Simulation summary

Within r²SCAN, a neutral Ir-on-Pd antisite (Ir_{Pd}) (4-fold site) in Ca2IrPd3Ga4 (P-4m2, tetragonal) (30 atoms/cell) is found to have a density of states within about 0.4 eV of the Fermi level of 0.382 states/eV per atom.
Within r²SCAN, substitutional Ni on the Co site (Ni_{Co}) (11-fold site) in MnCo6P4 (P-6m2, hexagonal) (x_Ni = 5.56%) is found to have a density of states within about 0.4 eV of the Fermi level of 0.474 states/eV per atom, a spin polarisation near the Fermi level of -22.92 %, a net spin moment of the cell of 14.35 μB and a largest spin moment on one atom of 3.951 μB.
ZrIr2Pt (P4/mmm, tetragonal) was studied in HSE, where its density of states within about 0.4 eV of the Fermi level equals 0.351 states/eV per atom.
Within r²SCAN, substitutional Sb on the Ge site (Sb_{Ge}) (site 4 of 7) in Ge13C (I-4m2, tetragonal) (1 in every 26 substituted) is found to have a density of states within about 0.4 eV of the Fermi level of 0.152 states/eV per atom.
Substitutional Nb on the Ti site (Nb_{Ti}) in Ti3Rh2In3 (P-62m, hexagonal) (1 in every 9 substituted) was studied in GGA-PBEsol, where its density of states within about 0.4 eV of the Fermi level equals 0.688 states/eV per atom.
A neutral Cr-site vacancy (v_{Cr}) (next to 8 Cr) in VCr5 (Cmmm, orthorhombic) (24 atoms/cell) was studied in HSE, where its density of states within about 0.4 eV of the Fermi level equals 0.492 states/eV per atom.
RuB2 (Pmmn) was studied in AM05, where its density of states within about 0.4 eV of the Fermi level equals 0.256 states/eV per atom.
Within r²SCAN, Zr6B2CS3 (P-1, triclinic) is found to have a density of states within about 0.4 eV of the Fermi level of 0.312 states/eV per atom.
Within r²SCAN, substitutional Fe on the Co site (Fe_{Co}) (site 2 of 3) in Co5Ni6Cu (Cmmm, orthorhombic) (1 in every 15 substituted) is found to have a density of states within about 0.4 eV of the Fermi level of 0.808 states/eV per atom, a spin polarisation near the Fermi level of -67.69 %, a net spin moment of the cell of 41.41 μB and a largest spin moment on one atom of 3.051 μB.
A neutral Rh-on-Ir antisite (Rh_{Ir}) in TaMnIrRh (I-4m2, tetragonal) (32 atoms/cell) was studied in HISS, where its density of states within about 0.4 eV of the Fermi level equals 0.356 states/eV per atom, its net spin moment of the cell equals 0.000 μB and its largest spin moment on one atom equals 4.322 μB.
Within r2SCAN+D3(BJ)-ATM+SOC, substitutional Bi on the Hf site (Bi_{Hf}) (site 3 of 3) in Hf5N2 (P-1, triclinic) (1 in every 20 substituted) is found to have a density of states within about 0.4 eV of the Fermi level of 0.515 states/eV per atom.
Pb substituting for Si in Zr2Si (I4/mcm) (1 in 8) was studied in LDA, where its density of states within about 0.4 eV of the Fermi level equals 0.629 states/eV per atom.
Within r²SCAN, Br substituting for Se (site 1 of 3) in Cr7Se8 (C2/m) (1 in 16) is found to have a density of states within about 0.4 eV of the Fermi level of 0.471 states/eV per atom, a spin polarisation near the Fermi level of 4.84 %, a net spin moment of the cell of 7.556 μB and a largest spin moment on one atom of 3.582 μB.
A neutral Pt-site vacancy (v_{Pt}) in Hf2VPtN (P4/mmm, tetragonal) (30 atoms/cell) was studied in LDA, where its density of states within about 0.4 eV of the Fermi level equals 0.762 states/eV per atom, its net spin moment of the cell equals 0.007 μB and its largest spin moment on one atom equals 0.003 μB.
Substitutional Re on the Al site (Re_{Al}) in A15 V3Al (x_Re = 25%) was studied in vdW-DF3-opt2, where its density of states within about 0.4 eV of the Fermi level equals 1.180 states/eV per atom.
Within rVV10, substitutional Hf on the Sr site (Hf_{Sr}) (site 1 of 2) in BaSr2Cu (R3m, rhombohedral) (1 in every 14 substituted) is found to have a density of states within about 0.4 eV of the Fermi level of 1.116 states/eV per atom.
Substitutional Nb on the Ti site (Nb_{Ti}) in Ti3Si (Pm-3n, cubic) (1 in every 24 substituted) was studied in r²SCAN, where its density of states within about 0.4 eV of the Fermi level equals 1.324 states/eV per atom.
Within WC, a neutral Ga-site vacancy (V_{Ga}) (next to 8 Ga, 2 Sr and 2 Zn) in SrZn3Ga9 (P-1, triclinic) (26 atoms/cell) is found to have a density of states within about 0.4 eV of the Fermi level of 0.354 states/eV per atom.
Within GGA-PBEsol, HfZr2Fe7Co2 (C2) is found to have a density of states within about 0.4 eV of the Fermi level of 1.184 states/eV per atom, a spin polarisation near the Fermi level of -16.54 %, a largest spin moment on one atom of 1.756 μB and an energy of mixing from HfZr2Co9 and HfZr2Fe9 in the R-3m structure of 1.376 meV/atom.
CaYIr4 (F-43m, cubic) was studied in HSE, where its density of states within about 0.4 eV of the Fermi level equals 0.598 states/eV per atom.
Within LDA, Co2Sb3 (R-3c, rhombohedral) (remark: doubtful: the average over energy may be far from the value at the Fermi level itself, and can even change the other way) is found to have a density of states within about 0.4 eV of the Fermi level of 0.718 states/eV per atom.
A neutral Mg-site vacancy (V_{Mg}) in MgGa5 (R32, rhombohedral) (24 atoms/cell) was studied in OFR2, where its density of states within about 0.4 eV of the Fermi level equals 0.374 states/eV per atom.
A neutral Pt vacancy in La2RhPtZn4 (Amm2) (32-atom cell) was studied in GGA-PBEsol (remark: doubtful: it relaxed to a cell whose proportions differ from the given one's by over 8%), where its density of states within about 0.4 eV of the Fermi level equals 0.516 states/eV per atom.
Within HISS, La2Cu4Zn3Ga (P-4m2, tetragonal) is found to have a density of states within about 0.4 eV of the Fermi level of 0.517 states/eV per atom.